Calculated properties

[r²SCAN on r²SCAN+rVV10 geometries] hydroxylated (0001) slab of hexagonal La₂O₃ (OH coverage: 10.0 nm⁻²), adsorbed product of the step O-Ta(NtBu)(NEt2)2* + H2O → O-Ta(NtBu)(NEt2)(OH)* + HNEt2 (earlier: Ta(NtBu)(NEt2)3 binds at O-H and loses NEt2 as HNEt2), coverage 0.83 per nm² (remark: one of several forms of this termination; the surface is metastable, as it has a lower form; the product may have lower forms): shift of the vacuum level by the adsorbate (relative to the adsorbate-free surface) = 0.50 eV
[r²SCAN on r²SCAN+rVV10 geometries] hydroxylated (001) surface of anatase TiO₂ with 4.7 terminal OH groups per nm², intact adsorbed aniline, coverage 0.78 per nm² (remark: the real surface's full reconstruction is left out): shift of the vacuum level by the adsorbate (relative to the adsorbate-free surface) = -0.55 eV
[r²SCAN on r²SCAN+rVV10 geometries] a-Si₃N₄ with 4.3 F/nm² and 4.3 NH/nm², reacted O3 (split into O (on N) and O2 (on Si)), coverage 0.86 per nm² (remark: one small patch, and a learned potential made the glass; the surface is metastable, as it has a lower form; other products may be lower): shift of the vacuum level by the adsorbate (relative to the adsorbate-free surface) = 0.86 eV
[r²SCAN on r²SCAN+rVV10 geometries] Cl:Si₀.₅Ge₀.₅(100)-(2×1) with both atoms of every dimer singly Cl-terminated, reacted AlEt3 (split into C4H10AlCl (with Cl from the slab, with no bond to the surface) and C2H5 (on Si)), coverage 0.82 per nm² (remark: one random arrangement of the alloy; other products may be lower): shift of the vacuum level by the adsorbate (relative to the adsorbate-free surface) = 0.08 eV
[r²SCAN on r²SCAN+rVV10 geometries] amorphous Ta₂O₅ bearing 4.7 OH groups per square nanometer, reacted acetic acid (split into C2H3O2 (on Ta) and H (on O)), coverage 0.79 per nm² (remark: one small patch, and a learned potential made the glass; the surface is metastable, as it has a lower form; other products may be lower): shift of the vacuum level by the adsorbate (relative to the adsorbate-free surface) = 0.28 eV
[r²SCAN on r²SCAN+rVV10 geometries] hydroxylated α-Al₂O₃(11̄02) surface with 4.1 terminal and 4.1 bridging OH groups per nm², intact adsorbed EtSH, coverage 0.82 per nm² (remark: at best metastable, as a reacted form is lower): shift of the vacuum level by the adsorbate (relative to the adsorbate-free surface) = -0.28 eV
[r²SCAN on r²SCAN+rVV10 geometries] bare GaAs(110), intact adsorbed AlMe2Cl, coverage 0.74 per nm²: shift of the vacuum level by the adsorbate (relative to the adsorbate-free surface) = 0.03 eV
[r²SCAN on r²SCAN+rVV10 geometries] α-cristobalite SiO2(101) with 4.9 single silanols per nm², adsorbed product of the step O-H* + O-AlCl2* → (O)2AlCl* + HCl (earlier: AlCl3 monomer binds at O-H and loses Cl as HCl), coverage 0.61 per nm² (remark: the product may have lower forms): shift of the vacuum level by the adsorbate (relative to the adsorbate-free surface) = 0.18 eV
[r²SCAN on r²SCAN+rVV10 geometries] aminated m-HfO₂(001) (3.8 μ-NH₂ nm⁻², 3.8 μ-OH nm⁻²), intact adsorbed H2O2, coverage 0.95 per nm² (remark: the surface is metastable, as it has a lower form): shift of the vacuum level by the adsorbate (relative to the adsorbate-free surface) = 0.13 eV
[r²SCAN on r²SCAN+rVV10 geometries] bixbyite In₂O₃ exposing an adsorbate-free (111) plane, reacted Cl2 (split into Cl (on O) and Cl (on In)), coverage 0.56 per nm² (remark: other products may be lower): shift of the vacuum level by the adsorbate (relative to the adsorbate-free surface) = 0.16 eV
[r²SCAN on r²SCAN+rVV10 geometries] clean MgO(100) slab, intact adsorbed CoCp(CO)2, coverage 0.71 per nm²: shift of the vacuum level by the adsorbate (relative to the adsorbate-free surface) = -0.61 eV
[r²SCAN on r²SCAN+rVV10 geometries] fluorinated bixbyite Y₂O₃(111) slab with 3.1 bridge-site F atoms per nm² of surface, reacted MoO2Cl2 (split into ClMoO2 (on O and Y) and Cl (on Y)), coverage 0.52 per nm² (remark: other products may be lower): shift of the vacuum level by the adsorbate (relative to the adsorbate-free surface) = 0.42 eV
[r²SCAN on r²SCAN+rVV10 geometries] clean Cu₂O(111) slab, reacted SiH2(NHtBu)2 (split into C8H21N2Si (on Cu and O) and OH (with O from the slab, with no bond to the surface)), coverage 0.81 per nm² (remark: another termination may be more stable; the surface is metastable, as it has a lower form; includes a rearrangement of the slab; other products may be lower): shift of the vacuum level by the adsorbate (relative to the adsorbate-free surface) = -1.12 eV
[r²SCAN on r²SCAN+rVV10 geometries] H-terminated Ge(100)-(2×1) (one H per dimer atom), reacted GaMe3 (split into C2H6Ga (on Ge) and CH3 (on Ge)), coverage 0.78 per nm² (remark: other products may be lower): shift of the vacuum level by the adsorbate (relative to the adsorbate-free surface) = -0.39 eV
[r²SCAN on r²SCAN+rVV10 geometries] (010) β-Ga₂O₃ hydroxylated to 5.8 bridging and 5.8 terminal OH/nm², adsorbed product of the step O-GaMe2* + O3 → O-GaMe(OOOMe)* (earlier: GaMe3 binds at O-H and loses Me as CH4), coverage 0.73 per nm² (remark: the product may have lower forms): shift of the vacuum level by the adsorbate (relative to the adsorbate-free surface) = -0.28 eV
[r²SCAN on r²SCAN+rVV10 geometries] ZnO(101̄0) (wurtzite), fluorinated, 11.9 F per square nanometre, intact adsorbed RuO4, coverage 0.75 per nm² (remark: the surface is metastable, as it has a lower form): shift of the vacuum level by the adsorbate (relative to the adsorbate-free surface) = -0.30 eV
[r²SCAN on r²SCAN+rVV10 geometries] AlN(0001) with 3/4 ML of F (1 ML = one per top-layer Al atom), reacted CF2 (split into C (on Al and N) and 2 × F (on Al)), coverage 1.00 per nm² (remark: the slab has an unscreened polarization field; other products may be lower): shift of the vacuum level by the adsorbate (relative to the adsorbate-free surface) = 0.21 eV
[r²SCAN on r²SCAN+rVV10 geometries] clean monoclinic ZrO₂(1̄11) surface, reacted Ta(NtBu)(NEt2)3 (split into C12H29N3Ta (on O and Zr) and C4H10N (on Zr)), coverage 0.56 per nm² (remark: other products may be lower): shift of the vacuum level by the adsorbate (relative to the adsorbate-free surface) = -1.10 eV